Calculated properties

* inverse Heusler CoFe$_2$Si (110) surface (No. 216): RPBE (remark: on (110), next to Co, Fe and Si) final-state energy E$_{FS}$ for N$_2$ dissociation (adjacent fragments, RPBE) -0.29 eV
* ordered W$_{0.5}$Mo$_{0.5}$Si$_2$ (110) surface (No. 123): RPBE (remark: on (110), next to Si and W) final-state energy E$_{FS}$ for N$_2$ dissociation (adjacent fragments, RPBE) -0.37 eV
* MnFeB3 (Cmcm), (010) surface: RPBE (remark: on (010), next to B and Fe) final-state energy E$_{FS}$ for N$_2$ dissociation (adjacent fragments, RPBE) 0.38 eV
* Eu$_2$SrZn (001) surface (No. 123): RPBE (remark: on the Sr side of (001), next to Eu, Sr and Zn) final-state energy E$_{FS}$ for N$_2$ dissociation (adjacent fragments, RPBE) -2.66 eV